tetragonal Na2Ag2Cl3Br (P4/mmm) / GGA-PBEsol / longitudinal speed of sound in a polycrystal: 3.593 km/s / transverse speed of sound in a polycrystal: 1.719 km/s / elastic Debye temperature: 206.4 K